Computed values

compound	theory	log10 of the forward rate constant in s⁻¹ (200 °C)	log10 of the forward rate constant in s⁻¹ (300 °C)	log10 of the forward rate constant in s⁻¹ (400 °C)	log10 of the backward rate constant in s⁻¹ (300 °C, per site at unit coverages)
*Al(N(CH3)2)3Cl → *Al(N(CH3)2)2Cl + *N(CH3)2 on Ni2Al3(10-11) (Al-terminated)	harmonic transition-state theory on RPBE//rev-vdW-DF2	8.4	9.3	9.9	-4.0